Calculated properties

cuprite (Cu2O), (111)-plane biaxial strain: -1.2% / revPBE+D3 / energy difference ΔE with respect to the unstrained lattice: -0.657 meV atom⁻¹ / average in-plane normal stress (+ tensile, − compressive): 0.450 GPa
AlCoNi (No. 156), (10-10)-plane biaxial strain: -0.75% / MACE-MPA-0 (machine-learned potential) / energy difference ΔE with respect to the unstrained lattice: 1.186 meV atom⁻¹ / average in-plane normal stress (+ tensile, − compressive): -2.139 GPa
ordered Sc0.8In0.2N (No. 87), biaxially strained by +2% in the (001) plane, cell otherwise fixed / DFT-PBEsol / energy difference ΔE with respect to the unstrained lattice: 12.85 meV atom⁻¹ / average in-plane normal stress (+ tensile, − compressive): 8.614 GPa
Ti2CN (R-3m), +2.25% shear strain between [0001] and [11-20] / PET-OMat-S (machine-learned potential) / energy difference ΔE with respect to the unstrained lattice: 2.831 meV atom⁻¹ / shearing stress (τ): 4.088 GPa
InGa2As3 (I-4m2), -0.8% biaxial strain in the (001) plane / CHGNet 0.3.0 (machine-learned potential) / energy difference ΔE with respect to the unstrained lattice: 0.253 meV atom⁻¹ / average in-plane normal stress (+ tensile, − compressive): -0.191 GPa
zinc-blende AlAs (F-43m), +1.5% biaxial strain in the (001) plane, other dimensions held / DFT-PBE / energy difference ΔE with respect to the unstrained lattice: 4.798 meV atom⁻¹ / average in-plane normal stress (+ tensile, − compressive): 2.153 GPa
Al2CS (No. 166), +1% [1-100] uniaxial strain, lateral dimensions fixed / SevenNet-l3i5 (machine-learned potential) / energy difference ΔE with respect to the unstrained lattice: 0.960 meV atom⁻¹ / σ_uniaxial (tensile > 0): 2.435 GPa
Al2Cu (No. 164), biaxially strained by +2% in the (0001) plane, cell otherwise fixed / DFT-r2SCAN (remark: doubtful) / energy difference ΔE with respect to the unstrained lattice: 8.122 meV atom⁻¹
LaSi2Ti (No. 31), biaxially strained by +1% in the (001) plane, cell otherwise fixed / PET-OMAD-S (machine-learned potential) / energy difference ΔE with respect to the unstrained lattice: 2.697 meV atom⁻¹ / average in-plane normal stress (+ tensile, − compressive): 2.212 GPa
Nb2O8TaV (No. 35), (001)-plane biaxial strain: -0.5% / PET-OMat-S (machine-learned potential) / energy difference ΔE with respect to the unstrained lattice: 0.575 meV atom⁻¹ / average in-plane normal stress (+ tensile, − compressive): -1.527 GPa
ordered Sn0.25Si0.25Ge0.5 (No. 122), (001)-plane biaxial strain: -1% / DFT-PBE / energy difference ΔE with respect to the unstrained lattice: 1.729 meV atom⁻¹ / average in-plane normal stress (+ tensile, − compressive): -1.095 GPa
AuCuHf2Si4 (No. 115), (110)-plane biaxial strain: +1.6% / DFT-PBEsol (remark: doubtful) / energy difference ΔE with respect to the unstrained lattice: 7.065 meV atom⁻¹
ordered InSe0.5S0.5 (No. 187), (0001)-plane biaxial strain: +2% / rev-vdW-DF2 / energy difference ΔE with respect to the unstrained lattice: 5.345 meV atom⁻¹ / average in-plane normal stress (+ tensile, − compressive): 1.466 GPa
chalcopyrite CuInSe2 (I-42d), -0.5% biaxial strain in the (001) plane / PET-OMat-S+D3(BJ) (machine-learned potential) / energy difference ΔE with respect to the unstrained lattice: 0.186 meV atom⁻¹ / average in-plane normal stress (+ tensile, − compressive): -0.256 GPa
LiNbO3-type ZnGeO3 (R3c), -1% biaxial strain in the (10-10) plane / PET-OMat-S+D3(BJ) (machine-learned potential) / energy difference ΔE with respect to the unstrained lattice: 2.153 meV atom⁻¹ / average in-plane normal stress (+ tensile, − compressive): -3.619 GPa
NaCl-type BaTe, +2.4% [001] uniaxial strain, lateral dimensions fixed / DFT-r2SCAN / energy difference ΔE with respect to the unstrained lattice: 5.211 meV atom⁻¹ / σ_uniaxial (tensile > 0): 1.491 GPa
GeS2, two-dimensional (2D) nanosheet, +3% in-plane uniaxial strain perpendicular to the shortest lattice vector, other dimensions fixed / DFT-PBEsol / energy difference ΔE with respect to the unstrained lattice: 7.685 meV atom⁻¹ / in-plane uniaxial stress (+ tensile, − compressive): 2.199 N/m
ordered H2Mg0.5Zn0.5O2 (No. 12), +1.5% [010] uniaxial strain, lateral dimensions fixed / PBE+D3(BJ) / energy difference ΔE with respect to the unstrained lattice: 0.862 meV atom⁻¹ / σ_uniaxial (tensile > 0): 2.241 GPa
ordered Sc0.5Al0.5N (No. 166), (10-10)-plane biaxial strain: -1% / MACE-MPA-0 (machine-learned potential) / energy difference ΔE with respect to the unstrained lattice: 3.164 meV atom⁻¹ / average in-plane normal stress (+ tensile, − compressive): -5.167 GPa
C2N4Ti3V3 (No. 12), (001)-plane biaxial strain: +2.4% / PET-OMat-S (machine-learned potential) / energy difference ΔE with respect to the unstrained lattice: 16.60 meV atom⁻¹ / average in-plane normal stress (+ tensile, − compressive): 11.20 GPa
ordered W0.375Mo0.625 (No. 5), (001)-plane biaxial strain: -1.2% / PET-OMAD-S (machine-learned potential) / energy difference ΔE with respect to the unstrained lattice: 5.767 meV atom⁻¹ / average in-plane normal stress (+ tensile, − compressive): -4.955 GPa
YZr2Ni3Al3 (Imm2), +1.2% biaxial strain in the (001) plane / DFT-PBE (remark: doubtful) / energy difference ΔE with respect to the unstrained lattice: 3.106 meV atom⁻¹
Ba2ZrSnO6 (P4/mmm), +2.4% biaxial strain in the (001) plane / DFT-PBEsol / energy difference ΔE with respect to the unstrained lattice: 15.46 meV atom⁻¹ / average in-plane normal stress (+ tensile, − compressive): 7.142 GPa
GaIn3N6Sc2 (No. 8), (100)-plane biaxial strain: -3% / DFT-PBEsol / energy difference ΔE with respect to the unstrained lattice: 24.00 meV atom⁻¹ / average in-plane normal stress (+ tensile, − compressive): -10.73 GPa